Q: What does DFT (r2SCAN) give for PtCo3Ni intermetallic [R3m, #160] (+0.75% [010] uniaxial strain)?
A: The DOS within ~0.2 eV of EF is 0.954 states/eV per atom, the spin polarization near the Fermi level is -71.25 % and the maximum atom-resolved spin moment is 1.961 μB.

Task: estimate the DFT (PBEsol) result for MgY2 [I4/mmm] (+2.25% biaxial strain in the (100) plane).
Answer: DOS within ~0.2 eV of EF 1.541 states/eV per atom, average vF 1.966 10⁵ m/s, energy relative to the unstrained structure 5.970 meV/atom and average of the two in-plane principal stresses (tension taken as positive) 1.331 GPa

Q: What does DFT (r2SCAN) give for Sn3Ni2 intermetallic [P-3m1, #164]?
A: The DOS within ~0.2 eV of EF is 0.512 states/eV per atom.

Q: What does DFT (LDA) give for the scandium bismuth selenide Sc5Bi4Se [Immm, #71]?
A: The DOS within ~0.2 eV of EF is 0.327 states/eV per atom.

Q: What does DFT (PBEsol) give for LaFe intermetallic [Cmcm, #63] (remark: doubtful: it relaxed to a cell whose proportions differ from the given one's by over 8%)?
A: The DOS within ~0.2 eV of EF is 1.069 states/eV per atom, the average vF is 2.372 10⁵ m/s, the spin polarization near the Fermi level is -43.25 %, the G_VRH is 14.47 GPa, the VRH Young's modulus is 39.41 GPa and the maximum atom-resolved spin moment is 1.192 μB.

Q: What does DFT (PBEsol) give for the hafnium indium nitride Hf2InN [R-3m, #166] (-1% [11-20] uniaxial strain)?
A: The DOS within ~0.2 eV of EF is 0.350 states/eV per atom, the energy relative to the unstrained structure is 1.253 meV/atom and the stress along the uniaxial loading direction (positive for tension) is -2.498 GPa.

Task: estimate the WC result for MgZrPd2 intermetallic [P4/mmm, #123].
Answer: DOS within ~0.2 eV of EF 0.773 states/eV per atom, average vF 3.905 10⁵ m/s and energy relative to the Fm-3m phase 28.21 meV/atom

Task: estimate the AM05 result for C15 ZrMo2 [Fd-3m].
Answer: DOS within ~0.2 eV of EF 0.557 states/eV per atom